Computed values

According to DFT-r2SCAN, Pt2Al [Pnma, #62] has a reflectance (450 nm) of 53 %, a reflectance (550 nm) of 57 %, a reflectance (633 nm) of 60 % and a reflectance (650 nm) of 60 %. According to r2SCAN+rVV10, LiAlCr4Te8 [F-43m, #216] has an elastic constant (C11) of 74.5 GPa, an elastic constant (C12) of 39.3 GPa and an elastic constant (C44) of 29.1 GPa.